[PBE] CoFe2 (R32, No. 155), neutral antisite Fe on the Co sublattice, 24-atom cell, Fe-rich (remark: doubtful: it includes the strain energy of another functional's geometry): defect formation enthalpy ΔHf = 0.4 eV
[SevenNet-0 (machine-learned potential)] Ge3N8Si3 (R3, No. 146), neutral N vacancy (next to 3 Ge), 28-atom cell, from the pure elements: defect formation enthalpy ΔHf = 1.5 eV
[PET-OMat-S (machine-learned potential)] Sb4Se3Te3 (P1, No. 1), neutral antisite Te on the Se sublattice (site 2 of 3), 30-atom cell, from the pure elements (remark: doubtful: it includes the strain energy of another functional's geometry): defect formation enthalpy ΔHf = 0.2 eV
[PBEsol] Zr2GaBiTe2 (P-4m2), neutral Ga vacancy, 24-atom cell, from the pure elements: defect formation enthalpy ΔHf = 0.7 eV